Calculated properties

We ran r2SCAN+U on lithium cobalt(II) phosphate in Pnma, #62 and found that its formation enthalpy is -2.3 eV per atom.